First-principles data

r2SCAN molecular dynamics predicts that the recoil ejection of Pt from the surface of clean Pt(100) (kick along the outward normal to the Pt atom, which has 8 Pt-Pt bonds to the surface and is outermost, 1.23 nm² cell at 0 K) (remark: not checked against measurements) has a residual outward Ek of escaped Pt (est., E_recoil = 7.418 eV) of 0.30 eV and a residual outward Ek of escaped Pt (est., E_recoil = 9.495 eV) of 2.51 eV.